DFT results

diffusion of the pair of substitutional Ag and a vacancy on Ni sites along the Σ5 (310)[001] symmetric tilt grain boundary in CsCl-type NiAl was studied in r2SCAN (remark: not checked against measurements), where its E_seg relative to the same defect in bulk NiAl (negative = bound) equals -1.57 eV.
Within r²SCAN+rVV10, an O vacancy near the interface of amorphous HfO2 on monolayer MoS2 (2.1 Å into the amorphous HfO2 from interface 1, total charge +1, reaction: H in the O vacancy → the vacancy + H on a nearby anion) (remark: one path at one site in one model; may include a change elsewhere in the stack; not checked against measurements) is found to have an E_a,fwd of 2.47 eV.